Computed values

PBEsol on r²SCAN+rVV10 geometries run on TiO2:Sc (anatase, 3 Sc_Ti and 1 Sc_int in 12 formula units), lowest arrangement found, stress-free, space group P1, the ideal anatase cell's axes a ≤ b (remark: not checked against measurements) finished: average BEC of Ti along a = 5.96 e, mean Born charge of titanium in the b direction = 5.57 e, average Born effective charge of Ti along the c axis = 5.21 e, average BEC of Sc along a = 4.10 e, mean Born charge of scandium in the b direction = 4.06 e, average Born effective charge of Sc along the c axis = 4.03 e
PBEsol on r²SCAN+rVV10 geometries run on anatase cell of 8 TiO2 units with 6 of its titanium atoms replaced by germanium, one quasi-random cell, stress-free, space group C2/m, the ideal anatase cell's axes a ≤ b (remark: not checked against measurements) finished: average BEC of Ti along a = 5.11 e, mean Born charge of titanium in the b direction = 5.23 e, average Born effective charge of Ti along the c axis = 4.71 e, average BEC of Ge along a = 4.46 e, mean Born charge of germanium in the b direction = 4.46 e, average Born effective charge of Ge along the c axis = 4.21 e
PBEsol on r²SCAN+rVV10 geometries run on TiO2 (rutile), (101) film at +2% biaxial strain, space group P1, the ideal rutile cell's axes (remark: not checked against measurements; its symmetry isn't settled) finished: average BEC of Ti along a = 5.84 e, mean Born charge of titanium in the b direction = 5.91 e, average Born effective charge of Ti along the c axis = 7.57 e, average BEC of O along a = -2.92 e, mean Born charge of oxygen in the b direction = -2.96 e, average Born effective charge of O along the c axis = -3.79 e
PBEsol on r²SCAN+rVV10 geometries run on Ruddlesden-Popper Sr3Ti2O7 supercell (2 f.u.) in which Pb replaces 1 of the Sr atoms, stress-free, space group P1, the ideal Ruddlesden-Popper cell's axes a ≤ b (remark: not checked against measurements) finished: average BEC of Ti along a = 7.10 e, mean Born charge of titanium in the b direction = 6.94 e, average Born effective charge of Ti along the c axis = 6.02 e, average BEC of O along a = -3.15 e, mean Born charge of oxygen in the b direction = -3.10 e, average Born effective charge of O along the c axis = -2.95 e
PBEsol on r²SCAN+rVV10 geometries run on anatase TiO2 with 1 Ga for Ti and 1 Ta for Ti in 8 formula units, lowest arrangement found, stress-free, space group P-42m, the ideal anatase cell's axes a ≤ b (remark: not checked against measurements) finished: average BEC of Ti along a = 6.54 e, mean Born charge of titanium in the b direction = 6.54 e, average Born effective charge of Ti along the c axis = 5.38 e, average BEC of Ga along a = 3.82 e, mean Born charge of gallium in the b direction = 3.82 e, average Born effective charge of Ga along the c axis = 4.09 e
PBEsol on r²SCAN+rVV10 geometries run on coherent rutile TiO2/GeO2 multilayer with periodic (100) stacking, 2 and 2 cation planes in turn, stress-free, space group Pmn21, the ideal rutile cell's axes (remark: not checked against measurements) finished: average BEC of Ti along a = 4.75 e, mean Born charge of titanium in the b direction = 5.28 e, average Born effective charge of Ti along the c axis = 7.66 e, average BEC of Ge along a = 5.10 e, mean Born charge of germanium in the b direction = 4.62 e, average Born effective charge of Ge along the c axis = 4.45 e
PBEsol on r²SCAN+rVV10 geometries run on Ba-substituted perovskite SrTiO3 (6 Ba on Sr sites per 8 formula units), one quasi-random cell, stress-free, space group Cm, pseudocubic axes a ≤ b ≤ c (remark: not checked against measurements) finished: average BEC of Ti along a = 6.51 e, mean Born charge of titanium in the b direction = 6.40 e, average Born effective charge of Ti along the c axis = 6.40 e, average BEC of O along a = -3.08 e, mean Born charge of oxygen in the b direction = -3.05 e, average Born effective charge of O along the c axis = -3.05 e
PBEsol on r²SCAN+rVV10 geometries run on Al/Sb co-substituted anatase TiO2 with 1 Al and 1 Sb on the Ti sublattice per 8 f.u., lowest arrangement found, stress-free, space group P-42m, the ideal anatase cell's axes a ≤ b (remark: not checked against measurements) finished: average BEC of Ti along a = 6.41 e, mean Born charge of titanium in the b direction = 6.41 e, average Born effective charge of Ti along the c axis = 5.22 e, average BEC of Al along a = 3.27 e, mean Born charge of aluminum in the b direction = 3.27 e, average Born effective charge of Al along the c axis = 3.66 e
PBEsol on r²SCAN+rVV10 geometries run on Nd/Ta co-substituted anatase TiO2 with 1 Nd and 1 Ta on the Ti sublattice per 8 f.u., lowest arrangement found, stress-free, space group P1, the ideal anatase cell's axes a ≤ b (remark: not checked against measurements) finished: average BEC of Ti along a = 6.12 e, mean Born charge of titanium in the b direction = 6.14 e, average Born effective charge of Ti along the c axis = 5.17 e, average BEC of Nd along a = 3.82 e, mean Born charge of neodymium in the b direction = 4.19 e, average Born effective charge of Nd along the c axis = 4.50 e
PBEsol on r²SCAN+rVV10 geometries run on Ruddlesden-Popper Sr3Ti2O7 supercell (2 f.u.) in which Pb replaces 4 of the Sr atoms, lowest arrangement found, stress-free, space group C2/m, the ideal Ruddlesden-Popper cell's axes a ≤ b (remark: not checked against measurements; functionals give different space groups) finished: average BEC of Ti along a = 6.42 e, mean Born charge of titanium in the b direction = 5.54 e, average Born effective charge of Ti along the c axis = 6.43 e, average BEC of O along a = -3.27 e, mean Born charge of oxygen in the b direction = -2.79 e, average Born effective charge of O along the c axis = -3.22 e
PBEsol on r²SCAN+rVV10 geometries run on perovskite SrTiO3 with 2 In for Ti and 1 O vacancy in 4 formula units, lowest arrangement found, stress-free, space group Cm, pseudocubic axes a ≤ b ≤ c (remark: not checked against measurements) finished: average BEC of Ti along a = 4.91 e, mean Born charge of titanium in the b direction = 4.50 e, average Born effective charge of Ti along the c axis = 4.99 e, average BEC of O along a = -2.51 e, mean Born charge of oxygen in the b direction = -2.33 e, average Born effective charge of O along the c axis = -2.42 e
PBEsol on r²SCAN+rVV10 geometries run on rutile-type TiO2 with 1 Sn substituted for Ti per 8 formula units, (110) film at +2% biaxial strain, space group Cm, the ideal rutile cell's axes a ≤ b (remark: not checked against measurements) finished: average BEC of Ti along a = 5.71 e, mean Born charge of titanium in the b direction = 5.71 e, average Born effective charge of Ti along the c axis = 7.08 e, average BEC of Sn along a = 4.76 e, mean Born charge of tin in the b direction = 4.76 e, average Born effective charge of Sn along the c axis = 5.17 e
PBEsol on r²SCAN+rVV10 geometries run on perovskite SrTiO3 with 1 La for Sr and 1 Al for Ti in 4 formula units, lowest arrangement found, stress-free, space group P2, pseudocubic axes a ≤ b ≤ c (remark: not checked against measurements) finished: average BEC of Ti along a = 6.63 e, mean Born charge of titanium in the b direction = 6.35 e, average Born effective charge of Ti along the c axis = 6.43 e, average BEC of Al along a = 3.85 e, mean Born charge of aluminum in the b direction = 3.92 e, average Born effective charge of Al along the c axis = 3.98 e
PBEsol on r²SCAN+rVV10 geometries run on (La, Ga) co-substituted perovskite CaTiO3 (1 La on Ca sites and 1 Ga on Ti sites per 8 formula units), one quasi-random cell, stress-free, space group P1, pseudocubic axes a ≤ b ≤ c (remark: not checked against measurements) finished: average BEC of Ti along a = 6.64 e, mean Born charge of titanium in the b direction = 6.62 e, average Born effective charge of Ti along the c axis = 6.61 e, average BEC of Ga along a = 4.19 e, mean Born charge of gallium in the b direction = 4.05 e, average Born effective charge of Ga along the c axis = 4.18 e
PBEsol on r²SCAN+rVV10 geometries run on Ba-substituted perovskite SrTiO3 (4 Ba on Sr sites per 8 formula units), one quasi-random cell, (001) film at -3% biaxial strain, space group P42mc, pseudocubic axes a ≤ b (remark: not checked against measurements; for one orientation of the dopants) finished: average BEC of Ti along a = 6.96 e, mean Born charge of titanium in the b direction = 6.96 e, average Born effective charge of Ti along the c axis = 4.91 e, average BEC of O along a = -3.20 e, mean Born charge of oxygen in the b direction = -3.20 e, average Born effective charge of O along the c axis = -2.57 e
PBEsol on r²SCAN+rVV10 geometries run on rutile cell of 8 TiO2 formula units with 1 Ti replaced with Sc and 1 H inserted interstitially, lowest arrangement found, stress-free, space group P1, the ideal rutile cell's axes a ≤ b (remark: not checked against measurements) finished: average BEC of Ti along a = 5.81 e, mean Born charge of titanium in the b direction = 5.92 e, average Born effective charge of Ti along the c axis = 6.91 e, average BEC of Sc along a = 4.24 e, mean Born charge of scandium in the b direction = 4.44 e, average Born effective charge of Sc along the c axis = 5.20 e
PBEsol on r²SCAN+rVV10 geometries run on Ca-substituted perovskite SrTiO3 (4 Ca on Sr sites per 8 formula units), one quasi-random cell, (001) film at -1% biaxial strain, space group Pm, pseudocubic axes a ≤ b (remark: not checked against measurements; for one orientation of the dopants) finished: average BEC of Ti along a = 7.02 e, mean Born charge of titanium in the b direction = 7.09 e, average Born effective charge of Ti along the c axis = 6.29 e, average BEC of O along a = -3.17 e, mean Born charge of oxygen in the b direction = -3.21 e, average Born effective charge of O along the c axis = -2.94 e
PBEsol on r²SCAN+rVV10 geometries run on rutile cell of 8 TiO2 formula units with 1 Ti replaced with Lu and 1 H inserted interstitially, lowest arrangement found, stress-free, space group P1, the ideal rutile cell's axes a ≤ b (remark: not checked against measurements) finished: average BEC of Ti along a = 5.70 e, mean Born charge of titanium in the b direction = 5.82 e, average Born effective charge of Ti along the c axis = 6.78 e, average BEC of Lu along a = 4.13 e, mean Born charge of lutetium in the b direction = 4.30 e, average Born effective charge of Lu along the c axis = 4.95 e
PBEsol on r²SCAN+rVV10 geometries run on Ruddlesden-Popper Sr4Ti3O10 supercell (2 f.u.) in which Ca replaces 4 of the Sr atoms, lowest arrangement found, stress-free, space group Aea2, the ideal Ruddlesden-Popper cell's axes a ≤ b (remark: not checked against measurements; the Ruddlesden-Popper cell can't hold tilts that may lower it) finished: average BEC of Ti along a = 6.92 e, mean Born charge of titanium in the b direction = 6.92 e, average Born effective charge of Ti along the c axis = 6.19 e, average BEC of O along a = -3.05 e, mean Born charge of oxygen in the b direction = -3.05 e, average Born effective charge of O along the c axis = -2.91 e
PBEsol on r²SCAN+rVV10 geometries run on TiO2 (rutile), (101) film strained 25% of the way to the lattice of RuO2, space group P21/c, the ideal rutile cell's axes (remark: not checked against measurements) finished: average BEC of Ti along a = 6.35 e, mean Born charge of titanium in the b direction = 6.28 e, average Born effective charge of Ti along the c axis = 7.64 e, average BEC of O along a = -3.18 e, mean Born charge of oxygen in the b direction = -3.14 e, average Born effective charge of O along the c axis = -3.82 e
PBEsol on r²SCAN+rVV10 geometries run on Ba-substituted perovskite SrTiO3 (3 Ba on Sr sites per 4 formula units), lowest arrangement found, (001) film clamped to the lattice of SrMoO3, space group Pm, pseudocubic axes a ≤ b (remark: not checked against measurements; for one orientation of the dopants) finished: average BEC of Ti along a = 6.62 e, mean Born charge of titanium in the b direction = 6.62 e, average Born effective charge of Ti along the c axis = 6.15 e, average BEC of O along a = -3.12 e, mean Born charge of oxygen in the b direction = -3.12 e, average Born effective charge of O along the c axis = -2.97 e
PBEsol on r²SCAN+rVV10 geometries run on anatase cell of 8 TiO2 units with lanthanum replacing 2 of the titanium atoms and 2 H in the interstices, lowest arrangement found, stress-free, space group P-1, the ideal anatase cell's axes a ≤ b (remark: not checked against measurements; the anatase cell is partly reconstructed) finished: average BEC of Ti along a = 5.76 e, mean Born charge of titanium in the b direction = 5.42 e, average Born effective charge of Ti along the c axis = 4.63 e, average BEC of La along a = 4.78 e, mean Born charge of lanthanum in the b direction = 4.28 e, average Born effective charge of La along the c axis = 4.81 e
PBEsol on r²SCAN+rVV10 geometries run on perovskite SrTiO3 with 5 Ca for Sr in 8 formula units, one quasi-random cell, stress-free, space group Pm, pseudocubic axes a ≤ b ≤ c (remark: not checked against measurements) finished: average BEC of Ti along a = 7.00 e, mean Born charge of titanium in the b direction = 6.74 e, average Born effective charge of Ti along the c axis = 6.88 e, average BEC of O along a = -3.15 e, mean Born charge of oxygen in the b direction = -3.08 e, average Born effective charge of O along the c axis = -3.13 e
PBEsol on r²SCAN+rVV10 geometries run on perovskite SrTiO3 with 1 Zr for Ti in 4 formula units, (001) film at -3% biaxial strain, space group P4, pseudocubic axes a ≤ b (remark: not checked against measurements; for one orientation of the dopants) finished: average BEC of Ti along a = 6.96 e, mean Born charge of titanium in the b direction = 6.96 e, average Born effective charge of Ti along the c axis = 5.60 e, average BEC of O along a = -3.11 e, mean Born charge of oxygen in the b direction = -3.11 e, average Born effective charge of O along the c axis = -2.80 e